Calculated properties

Crystal; Space group; Case; Functional; Average Be–P bond length (3 bonds of the defect Be, 64-site supercell, single k-point) [Å]; Average O–In bond length (3 bonds of the defect O, 64-site supercell, single k-point) [Å]
zincblende indium monophosphide; F-43m; beryllium–oxygen complex (BeIn–OP), q = 0, C3v; RPBE at r2SCAN's lattice; 2.146; 2.210